Calculated properties

| Compound | Space group | Theory | Long-wavelength refractive index | Electronic dielectric constant | n at 589 nm | Double refraction at long wavelengths | Δn at 589 nm | Constringence |
|---|---|---|---|---|---|---|---|---|
| potassium silver magnesium sulfide (KAgMgS2) | P2/c | r2SCAN+rVV10 shifted to the HSE06 gap | 2.10 | 4.41 | 2.19 | 0.057 | 0.067 | 16 |